First-principles data

a collision-limit estimate on CCSD(T)//PBE0-D3(BJ) with Lindemann falloff predicts that the gas-phase reaction Al(N(CH3)2)(CH3)2 → Al(CH3)2 + N(CH3)2 (remark: not checked against measurements) has a log10 of the upper-bound first-order rate constant (s⁻¹) at 300 °C under 100 Pa of N2 of -17.2.
a collision-limit estimate on PBE0-D3(BJ) with Lindemann falloff gives the gas-phase reaction Al(CH3O)Cl2 → Al(CH3O)Cl + Cl (remark: not checked against measurements) a log10 of the upper-bound first-order rate constant (s⁻¹) at 300 °C under 100 Pa of N2 of -26.4.
a collision-limit estimate on ωB97M-V//PBE0-D3(BJ) with Lindemann falloff gives the gas-phase reaction cyclo[C(CH3)(SiCl3)CHCHCHCH] → cyclo[C(SiCl3)CHCHCHCH] + CH3 (remark: not checked against measurements) a log10 of the upper-bound first-order rate constant (s⁻¹) at 300 °C under 100 Pa of N2 of -7.8.
a collision-limit estimate on CCSD(T)//PBE0-D3(BJ) with Lindemann falloff gives the gas-phase reaction Al(C2H5)2(acac) → Al(C2H5)(acac) + C2H5 (acac: acetylacetonate) (remark: not checked against measurements) a log10 of the upper-bound first-order rate constant (s⁻¹) at 300 °C under 100 Pa of N2 of -7.3.
a collision-limit estimate on CCSD(T)//PBE0-D3(BJ) with Lindemann falloff predicts that the gas-phase reaction CH2NH → CH2N + H (remark: not checked against measurements) has a log10 of the upper-bound first-order rate constant (s⁻¹) at 300 °C under 100 Pa of N2 of -20.5.
a collision-limit estimate on ωB97M(2)//PBE0-D3(BJ) with Lindemann falloff gives the gas-phase reaction NbH3Cp2 → NbH3Cp + Cp (remark: not checked against measurements) a log10 of the upper-bound first-order rate constant (s⁻¹) at 300 °C under 100 Pa of N2 of -23.0.
a collision-limit estimate on r²SCAN-D4//PBE0-D3(BJ) with Lindemann falloff gives the gas-phase reaction Sc(Me-amd)3 → Sc(CH3NC(CH3)NCH2)(Me-amd)2 + H (Me-amd: N,N'-dimethylacetamidinate) (remark: not checked against measurements) a log10 of the upper-bound first-order rate constant (s⁻¹) at 300 °C under 100 Pa of N2 of -14.3.
a collision-limit estimate on ωB97M(2)//PBE0-D3(BJ) with Lindemann falloff predicts that the gas-phase reaction cyclo[CH2CH2CH2CH2CHCH] → cyclo[CH2CH2CH2CHCHCH] + H (remark: not checked against measurements) has a log10 of the upper-bound first-order rate constant (s⁻¹) at 300 °C under 100 Pa of N2 of -15.2.
a collision-limit estimate on CCSD(T)//PBE0-D3(BJ) with Lindemann falloff gives the gas-phase reaction NbI3 → NbI2 + I (remark: not checked against measurements) a log10 of the upper-bound first-order rate constant (s⁻¹) at 300 °C under 100 Pa of N2 of -12.5.
a collision-limit estimate on CCSD(T)//PBE0-D3(BJ) with Lindemann falloff gives the gas-phase reaction SiF3CH3 → SiF3CH2 + H (remark: not checked against measurements) a log10 of the upper-bound first-order rate constant (s⁻¹) at 300 °C under 100 Pa of N2 of -21.5.
a collision-limit estimate on ωB97M-V//PBE0-D3(BJ) with Lindemann falloff predicts that the gas-phase reaction TaF5 → TaF4 + F (remark: not checked against measurements) has a log10 of the upper-bound first-order rate constant (s⁻¹) at 300 °C under 100 Pa of N2 of -34.5.
a collision-limit estimate on ωB97M-V//PBE0-D3(BJ) with Lindemann falloff predicts that the gas-phase reaction Zn(iPr-amd)(C2H5) → Zn(iPr-amd) + C2H5 (iPr-amd: N,N'-diisopropylacetamidinate) (remark: not checked against measurements) has a log10 of the upper-bound first-order rate constant (s⁻¹) at 300 °C under 100 Pa of N2 of -6.2.
a collision-limit estimate on PBE0-D3(BJ) with Lindemann falloff predicts that the gas-phase reaction Sc(N(CH3)2)3 → Sc(N(CH3)2)2(CH3N) + CH3 (remark: not checked against measurements) has a log10 of the upper-bound first-order rate constant (s⁻¹) at 300 °C under 100 Pa of N2 of -10.1.
a collision-limit estimate on r²SCAN-D4//PBE0-D3(BJ) with Lindemann falloff predicts that the gas-phase reaction BH2N(C(CH3)(NCH3))(CH3) → BHN(C(CH3)(NCH3))(CH3) + H (remark: not checked against measurements) has a log10 of the upper-bound first-order rate constant (s⁻¹) at 300 °C under 100 Pa of N2 of -14.6.
a collision-limit estimate on PBE0-D3(BJ) with Lindemann falloff predicts that the gas-phase reaction SiI3N(C(CH3)(NCH(CH3)2))(CH(CH3)2) → SiI3N(C(CH3)(NCH(CH3)2))(CHCH3) + CH3 (remark: not checked against measurements) has a log10 of the upper-bound first-order rate constant (s⁻¹) at 300 °C under 100 Pa of N2 of -8.4.
a collision-limit estimate on CCSD(T)//PBE0-D3(BJ) with Lindemann falloff predicts that the gas-phase reaction Ti(C6H6)2 → Ti(C6H6) + C6H6 (remark: not checked against measurements; the program warned about an electronic state; a ground state's spin is unsure; the products need a change of spin) has a log10 of the upper-bound first-order rate constant (s⁻¹) at 300 °C under 100 Pa of N2 of -15.5.
a collision-limit estimate on ωB97M-V//PBE0-D3(BJ) with Lindemann falloff predicts that the gas-phase reaction CO → C + O (remark: not checked against measurements) has a log10 of the upper-bound first-order rate constant (s⁻¹) at 300 °C under 100 Pa of N2 of -90.9.
a collision-limit estimate on PBE0-D3(BJ) with Lindemann falloff predicts that the gas-phase reaction CH2F2 → CH2F + F (remark: not checked against measurements) has a log10 of the upper-bound first-order rate constant (s⁻¹) at 300 °C under 100 Pa of N2 of -29.9.
a collision-limit estimate on PBE0-D3(BJ) with Lindemann falloff gives the gas-phase reaction WO2Br → WOBr + O (remark: not checked against measurements) a log10 of the upper-bound first-order rate constant (s⁻¹) at 300 °C under 100 Pa of N2 of -45.8.
a collision-limit estimate on PBE0-D3(BJ) with Lindemann falloff predicts that the gas-phase reaction ScCl3 → ScCl2 + Cl (remark: not checked against measurements) has a log10 of the upper-bound first-order rate constant (s⁻¹) at 300 °C under 100 Pa of N2 of -30.6.
a collision-limit estimate on PBE0-D3(BJ) with Lindemann falloff gives the gas-phase reaction SiBrI3 → SiI3 + Br (remark: not checked against measurements) a log10 of the upper-bound first-order rate constant (s⁻¹) at 300 °C under 100 Pa of N2 of -14.4.
a collision-limit estimate on r²SCAN-D4//PBE0-D3(BJ) with Lindemann falloff gives the gas-phase reaction RuOF4 → RuF4 + O (remark: not checked against measurements; the products need a change of spin) a log10 of the upper-bound first-order rate constant (s⁻¹) at 300 °C under 100 Pa of N2 of -15.8.
a collision-limit estimate on ωB97M(2)//PBE0-D3(BJ) with Lindemann falloff gives the gas-phase reaction CH3CN → CH2CN + H (remark: not checked against measurements) a log10 of the upper-bound first-order rate constant (s⁻¹) at 300 °C under 100 Pa of N2 of -21.6.
a collision-limit estimate on ωB97M-V//PBE0-D3(BJ) with Lindemann falloff gives the gas-phase reaction SiI3OC(CH3)(CHC(CH3)(O)) → SiI2OC(CH3)(CHC(CH3)(O)) + I (remark: not checked against measurements) a log10 of the upper-bound first-order rate constant (s⁻¹) at 300 °C under 100 Pa of N2 of 4.8.
a collision-limit estimate on PBE0-D3(BJ) with Lindemann falloff gives the gas-phase reaction Ru(C6H6)(tmm) → Ru(tmm) + C6H6 (tmm: trimethylenemethane) (remark: not checked against measurements) a log10 of the upper-bound first-order rate constant (s⁻¹) at 300 °C under 100 Pa of N2 of -7.0.
a collision-limit estimate on r²SCAN-D4//PBE0-D3(BJ) with Lindemann falloff predicts that the gas-phase reaction Al(CH3CH(CH3)O)(C2H5)2 → Al(CH3CH(CH3)O)(C2H5) + C2H5 (remark: not checked against measurements) has a log10 of the upper-bound first-order rate constant (s⁻¹) at 300 °C under 100 Pa of N2 of -6.0.
transition-state theory on ωB97M-V//PBE0-D3(BJ) with Lindemann falloff predicts that the gas-phase reaction Ni(CH2CHCH2)Cp → Ni + cyclo[CH(CH2CHCH2)CHCHCHCH] (remark: this method missed its lab check on main-group rates; the saddle lies below the separated products; unsure, as CCSD(T) disagrees; a ground state's spin is unsure; the products need a change of spin) has a log10 of the upper-bound first-order rate constant (s⁻¹) at 300 °C under 100 Pa of N2 of -10.7.
a collision-limit estimate on ωB97M-V//PBE0-D3(BJ) with Lindemann falloff predicts that the gas-phase reaction CH3CH(CH3)NCHCH3 → CH3CHNCHCH3 + CH3 (remark: not checked against measurements) has a log10 of the upper-bound first-order rate constant (s⁻¹) at 300 °C under 100 Pa of N2 of -10.0.
a collision-limit estimate on ωB97M(2)//PBE0-D3(BJ) with Lindemann falloff predicts that the gas-phase reaction CH3CH(CH3)OH → CH3C(CH3)OH + H (remark: not checked against measurements) has a log10 of the upper-bound first-order rate constant (s⁻¹) at 300 °C under 100 Pa of N2 of -18.7.
a collision-limit estimate on ωB97M-V//PBE0-D3(BJ) with Lindemann falloff predicts that the gas-phase reaction Al(C2H5)I2 → AlI2 + C2H5 (remark: not checked against measurements) has a log10 of the upper-bound first-order rate constant (s⁻¹) at 300 °C under 100 Pa of N2 of -9.6.
a collision-limit estimate on r²SCAN-D4//PBE0-D3(BJ) with Lindemann falloff predicts that the gas-phase reaction Al(N(CH3)2)2(EtCp) → Al(cyclo[C(CH2)CHCHCHCH])(N(CH3)2)2 + CH3 (remark: not checked against measurements) has a log10 of the upper-bound first-order rate constant (s⁻¹) at 300 °C under 100 Pa of N2 of -5.9.
a collision-limit estimate on PBE0-D3(BJ) with Lindemann falloff predicts that the gas-phase reaction Co(CO)4 → Co(CO)3 + CO (remark: not checked against measurements) has a log10 of the upper-bound first-order rate constant (s⁻¹) at 300 °C under 100 Pa of N2 of 4.2.